DFT results

Al1 La1 Mg2 in F-43m by r2SCAN meta-GGA -> interband part of Im ε(ω) at a photon energy of 3 eV 12, interband part of Im ε(ω) at a photon energy of 5 eV 6.9
Ca1 In1 Zn2 in Fm-3m by r2SCAN meta-GGA -> interband part of Im ε(ω) at a photon energy of 0.5 eV 18, interband part of Im ε(ω) at a photon energy of 0.75 eV 43, interband part of Im ε(ω) at a photon energy of 1 eV 32, interband part of Im ε(ω) at a photon energy of 1.25 eV 30, interband part of Im ε(ω) at a photon energy of 1.5 eV 43, interband part of Im ε(ω) at a photon energy of 2 eV 17